DFT results

crystal & space group & system & functional & remark & result \\
\hline
Ag1 Ir1 W2 & Pmm2 & - & revTPSS & - & mean density of states in a window of roughly ±0.2 eV centred on E$_{F}$ 0.648 states/eV per atom; mean carrier speed at the Fermi energy 4.030 10⁵ m/s \\
ZrNb2N3 & I4/mmm & - & DFT (LDA) & - & mean density of states in a window of roughly ±0.2 eV centred on E$_{F}$ 0.429 states/eV per atom \\
Rh2 Th1 & P6$_{3}$/mmc & - & r2SCAN+SOC & - & mean density of states in a window of roughly ±0.2 eV centred on E$_{F}$ 0.249 states/eV per atom \\
Co1 Ru1 & R$\bar{3}$m & using the RuIr cell parameters & WC & - & mean density of states in a window of roughly ±0.2 eV centred on E$_{F}$ 1.705 states/eV per atom; mean carrier speed at the Fermi energy 3.411 10⁵ m/s; spin polarisation near the Fermi level -19.84 %; maximum spin magnetic moment on a single atom 1.478 μ_B \\
TaNb2CN2 & Immm & +1.5% uniaxial strain along [010], other dimensions held & DFT-PBEsol & - & mean density of states in a window of roughly ±0.2 eV centred on E$_{F}$ 0.438 states/eV per atom; ΔE vs. the undeformed cell 5.279 meV per atom; uniaxial tensile stress (negative in compression) 10.38 GPa \\
Hg1 Pb2 Sn2 Te5 & P4mm & at p = 4 GPa & DFT-PBEsol & - & mean density of states in a window of roughly ±0.2 eV centred on E$_{F}$ 0.303 states/eV per atom \\
Co6 Ta1 Ti1 & P4/mmm & - & PW91 & - & mean density of states in a window of roughly ±0.2 eV centred on E$_{F}$ 1.054 states/eV per atom \\
ZrMo3N4 & Cmmm & - & revPBE & - & mean density of states in a window of roughly ±0.2 eV centred on E$_{F}$ 0.648 states/eV per atom \\
N1 Se1 Zr2 & R$\bar{3}$m & - & DFT-PBE & - & mean density of states in a window of roughly ±0.2 eV centred on E$_{F}$ 0.431 states/eV per atom; mean carrier speed at the Fermi energy 4.826 10⁵ m/s \\
Hf1 N5 Ti4 & R$\bar{3}$m & - & DFT-PBE & - & mean density of states in a window of roughly ±0.2 eV centred on E$_{F}$ 0.418 states/eV per atom \\
NaLaPb2O6 & P4/mmm & - & DFT-r2SCAN & doubtful & mean density of states in a window of roughly ±0.2 eV centred on E$_{F}$ 0.035 states/eV per atom \\
Al4 Co2 Pt1 Ru1 & Cmmm & under biaxial strain of -0.5% in the (001) plane & DFT (LDA) & - & mean density of states in a window of roughly ±0.2 eV centred on E$_{F}$ 0.350 states/eV per atom; ΔE vs. the undeformed cell 0.493 meV per atom; mean biaxial stress (tension positive) -1.589 GPa \\
Ge1 Mo2 Si3 Zr2 & Pm & - & r2SCAN+SOC & - & mean density of states in a window of roughly ±0.2 eV centred on E$_{F}$ 0.663 states/eV per atom \\
B1 In1 Sb2 & P3m1 & - & revPBE+SOC & - & mean density of states in a window of roughly ±0.2 eV centred on E$_{F}$ 0.256 states/eV per atom; mean carrier speed at the Fermi energy 4.528 10⁵ m/s \\
ScCrH2 & Pmmm & - & DFT-PBEsol & - & mean density of states in a window of roughly ±0.2 eV centred on E$_{F}$ 0.427 states/eV per atom; mean carrier speed at the Fermi energy 3.239 10⁵ m/s; spin polarisation near the Fermi level -13.15 % \\
antiperovskite Co$_{3}$InN & - & -1% strain applied along the [111] axis & DFT-PBE & - & mean density of states in a window of roughly ±0.2 eV centred on E$_{F}$ 0.583 states/eV per atom; spin polarisation near the Fermi level -38.96 %; maximum spin magnetic moment on a single atom 0.961 μ_B; ΔE vs. the undeformed cell 0.937 meV per atom; uniaxial tensile stress (negative in compression) -2.395 GPa \\
Ge1 Si1 Ta1 Zr1 & Pmmm & - & revTPSS & - & mean density of states in a window of roughly ±0.2 eV centred on E$_{F}$ 0.464 states/eV per atom \\
In2GaSe2S2 & P3m1 & at 8 GPa & rSCAN & - & mean density of states in a window of roughly ±0.2 eV centred on E$_{F}$ 0.483 states/eV per atom \\
Ag5CuSn2 & Pmm2 & -0.5% uniaxial strain along [010] & PBEsol+D3 & - & mean density of states in a window of roughly ±0.2 eV centred on E$_{F}$ 0.281 states/eV per atom \\
GeSi6C & P1 & on the lattice of SnSi6C & vdW-DF-cx & - & mean density of states in a window of roughly ±0.2 eV centred on E$_{F}$ 0.082 states/eV per atom \\
Fe3NiSb4 & P2/m & - & DFT-PBEsol & doubtful & mean density of states in a window of roughly ±0.2 eV centred on E$_{F}$ 0.834 states/eV per atom; spin polarisation near the Fermi level -2.65 %; maximum spin magnetic moment on a single atom 1.435 μ_B \\
As2 Ba1 Co1 Ni1 & I$\bar{4}$m2 & - & DFT-PBEsol & - & mean density of states in a window of roughly ±0.2 eV centred on E$_{F}$ 0.965 states/eV per atom; spin polarisation near the Fermi level -15.94 % \\
Ge1 Si3 Ta4 & Pmmm & - & TPSS & - & mean density of states in a window of roughly ±0.2 eV centred on E$_{F}$ 0.425 states/eV per atom \\
Mo1 N2 Nb1 & P$\bar{3}$m1 & ε = -4.5% along [0001], all other strain components zero & DFT-PBEsol & - & mean density of states in a window of roughly ±0.2 eV centred on E$_{F}$ 0.363 states/eV per atom; mean carrier speed at the Fermi energy 6.362 10⁵ m/s; ΔE vs. the undeformed cell 58.46 meV per atom; uniaxial tensile stress (negative in compression) -42.22 GPa \\
As1 B1 In1 Sb1 & Pmm2 & under biaxial strain of -1% in the (001) plane & DFT-PBEsol & - & mean density of states in a window of roughly ±0.2 eV centred on E$_{F}$ 0.447 states/eV per atom; mean carrier speed at the Fermi energy 6.472 10⁵ m/s; ΔE vs. the undeformed cell 1.551 meV per atom; mean biaxial stress (tension positive) -0.989 GPa \\
In3 La1 & Pm$\bar{3}$m & - & DFT-PBEsol & doubtful & mean density of states in a window of roughly ±0.2 eV centred on E$_{F}$ 0.525 states/eV per atom; mean carrier speed at the Fermi energy 5.814 10⁵ m/s \\
Ag1 Cu3 Ni2 Sn2 & Pmm2 & +0.75% strain applied along the [100] axis & DFT-PBEsol & - & mean density of states in a window of roughly ±0.2 eV centred on E$_{F}$ 0.451 states/eV per atom; ΔE vs. the undeformed cell 0.171 meV per atom; uniaxial tensile stress (negative in compression) 0.629 GPa \\
hcp lanthanum & P6$_{3}$/mmc & -1.2% strain applied along the [11$\bar{2}$0] axis & r2SCAN+D3(BJ) & - & mean density of states in a window of roughly ±0.2 eV centred on E$_{F}$ 1.800 states/eV per atom; mean carrier speed at the Fermi energy 3.685 10⁵ m/s; ΔE vs. the undeformed cell 0.678 meV per atom; uniaxial tensile stress (negative in compression) -0.450 GPa \\
Hf2Nb2CN3 & Pm & +1.5% biaxial strain in the (001) plane & DFT-r2SCAN & - & mean density of states in a window of roughly ±0.2 eV centred on E$_{F}$ 0.262 states/eV per atom; ΔE vs. the undeformed cell 8.435 meV per atom; mean biaxial stress (tension positive) 7.931 GPa \\
Ge4 Si3 Zr1 & P3m1 & - & DFT (LDA) & doubtful & mean density of states in a window of roughly ±0.2 eV centred on E$_{F}$ 0.178 states/eV per atom \\
C1 Hf1 Si1 V1 & R3m & at p = 10 GPa & LAK & - & mean density of states in a window of roughly ±0.2 eV centred on E$_{F}$ 0.450 states/eV per atom; mean carrier speed at the Fermi energy 4.019 10⁵ m/s; spin polarisation near the Fermi level 7.34 %; maximum spin magnetic moment on a single atom 0.674 μ_B \\
Nb1 O4 Ta1 & Cmmm & - & AM05 & - & mean density of states in a window of roughly ±0.2 eV centred on E$_{F}$ 0.466 states/eV per atom \\